[rev-vdW-DF2] adsorbed AlH2 on Pt(111) (remark: a bond is so stretched that an adsorbate may be little more than its pieces): minimum adsorbate–surface Al–Pt distance = 2.36 Å, minimum adsorbate–surface H–Pt distance = 1.60 Å